Calculated properties

ordered In0.2Ga0.2Al0.6N in R3m, zinc substitutional on indium, 1 out of 4 by GGA-PBE -> substitutional energy 0.2 eV
3R-MoSSe in R3m, 2D sheet, layer count 2 by DFT-LDA (remark: doubtful) -> electron affinity χ 5.1 eV
Bi3AsSe6 in Cm by PBE+D3(BJ) -> lattice parameter along the a axis 18.95 Å, lattice parameter b 4.048 Å, cell length c 7.053 Å, mass density 7.271 g/cm3, nearest-neighbor distance averaged over all atoms 2.790 Å, angle β between the conventional lattice vectors a and c 97.02 degrees
CSi3 in P3m1, (11-20)-oriented surface, thickness t = 3.4 Å by PW91 (remark: doubtful: it includes the strain energy of another functional's geometry) -> E_surf 0.5 J m-2
LiPF6 in R-3, antimony substitutional on phosphorus, 1 out of 4 by r²SCAN -> lattice parameter along the a axis 4.859 Å, cell length c 12.92 Å, mean dopant–neighbour distance over the 6 closest atoms 1.886 Å, per-atom volume change ΔV/V_0 5.890 %
ordered Si1.5Ge0.5N2O in P1 by DFT-LDA (remark: doubtful: it includes the strain energy of another functional's geometry) -> enthalpy of mixing ΔH_mix from the Cmc21 end members Si2N2O and Ge2N2O 1.947 meV per atom
K2Sb4S7 in C2/c by DFT-LDA -> theoretical max. energy gap near E_F 1.388 eV, theoretical ε(lowest unoccupied) − ε(highest occupied) 1.388 eV
HfZr2SeS5, 2D sheet by HSE -> electron affinity χ 5.0 eV
monoclinic NiP2, (001)-oriented surface, thickness t = 9.7 Å by HSE (remark: doubtful) -> theoretical band gap 0.0 eV [measured: bulk NiP2 (monoclinic, C2/c): band gap 0.5 eV (polycrystal, thermal gap, extrapolated to 0 K, resistivity versus temperature)]
MgP2SnS6 in C2, sheet, 2 layers by HSE06@PBE -> theoretical minimum direct band gap 3.013 eV
SiGe in Cm, Sb substituting for Ge (site 2 of 7), 1 in 21 by DFT-LDA (remark: doubtful: it includes the strain energy of another functional's geometry) -> substitutional energy 1.1 eV
SnMoS4 in P-6m2, +2.4% biaxial strain in the (0001) plane by HSE -> theoretical ε(lowest unoccupied) − ε(highest occupied) 0.175 eV
WSBr in F-43m, (001)-oriented surface, thickness t = 10.1 Å by GGA-PBE -> E_surf 0.3 J m-2
NbWS4, 2D sheet by r²SCAN -> N(E) within ~0.4 eV of E_F 0.410 states/eV per atom
rock-salt NiO by LDA (VWN) (remark: not the ground state) -> magnetic moment 0.0 μB per atom
FeAl, film, in (110) orientation,, thickness: approx. 8 Å by RPBE -> magnetic moment 0.7 μB per atom